{"compound": "orthorhombic InSb", "space_group": "Immm, orthorhombic", "system": "(100) plane strained biaxially by -1%", "method": "r²SCAN+D4", "density of states within about 0.2 eV of the Fermi level [states/eV per atom]": 0.371, "mean Fermi velocity [10⁵ m/s]": 13.46}
{"compound": "hexagonal PbTaTe3", "space_group": "P63/mmc, hexagonal", "method": "GGA-PBEsol", "density of states within about 0.2 eV of the Fermi level [states/eV per atom]": 0.585}
{"compound": "orthorhombic Pb2AsF", "space_group": "Pmmn, orthorhombic", "method": "rev-vdW-DF2", "remark": "doubtful", "density of states within about 0.2 eV of the Fermi level [states/eV per atom]": 0.096}
{"compound": "cubic LaAg", "space_group": "Pm-3m, cubic", "method": "DFT-LDA", "density of states within about 0.2 eV of the Fermi level [states/eV per atom]": 1.039, "mean Fermi velocity [10⁵ m/s]": 4.878}